Calculated properties

CrRh3S4 (P-43m); DFT (r2SCAN); Cr–S nearest-neighbor distance 2.17 angstrom; Rh–S nearest-neighbor distance 2.30 angstrom